Calculated properties

When alpha-caesium lead triiodide is calculated with PET-OMAD-S (machine-learned potential), the polycrystalline P-wave velocity is 2.275 km/s, the vt (polycrystal) is 1.174 km/s and the Debye temperature from elastic wave velocities is 107.2 K.
When SnPb3Te4 (Pm-3m) is calculated with GFN1-xTB (tight binding), the polycrystalline P-wave velocity is 4.394 km/s, the vt (polycrystal) is 2.465 km/s and the Debye temperature from elastic wave velocities is 266.6 K.